Calculated properties

[GGA-PBE] AlScO3 perovskite (remark: doubtful: it includes the strain energy of another functional's geometry): ΔE_f = -3.22 eV/atom
[GGA-PBEsol] monoclinic RuZrSr2O6 [C2/m], +1.5% [100] uniaxial strain: electronic density of states near the Fermi level (within about 0.2 eV) = 0.260 states/eV per atom, spin polarization P close to the Fermi level = -94.90 %, max. atomic spin moment m_s = 1.065 Bohr magnetons, E_strained − E_unstrained = 1.685 meV atom⁻¹, σ (uniaxial, tension positive) = 2.884 GPa
[GGA-PBE] orthorhombic Al10NiHo3 [Pmmm] (remark: 4f levels left out): calculated E_g sampled on the k-grid (possibly larger than the full-zone gap, set to 0 when less than 0.1 eV) = 0.00 eV
[MACE-MPA-0 (machine-learned potential)] tetragonal SnCSi6 [P-42m]: second-order elastic constant C44 = 32.36 GPa, polycrystalline Poisson's ratio ν (Hill average) = 0.342, theoretical Vickers hardness (H_v, empirical model) = 3.944 GPa, v_L (polycrystal) = 5.733 km s⁻¹, polycrystalline shear wave velocity = 2.809 km s⁻¹, θ_D from elastic constants = 353.5 K